α-cristobalite SiO2(101) with 4.9 F per nm², then modified (O replaced by 2 F: 0.6 per nm²), recoil ejection of Si from the surface, kick along the outward normal to the Si atom and not to its ligands, which has 2 Si-O and 2 Si-F bonds to the surface or its ligands and lies 1.00 Å below the highest atom, 1.63 nm² cell at 0 K by r²SCAN => mean length of its Si-O bonds to the surface or its ligands (before the kick) 1.6 Å, mean length of its Si-F bonds to the surface or its ligands (before the kick) 1.58 Å, Bader charge of the kicked Si (before the kick) 3.26 e, mean Bader charge of the F bonded to it (before the kick) -0.82 e, mean Bader charge of the O bonded to it (before the kick) -1.62 e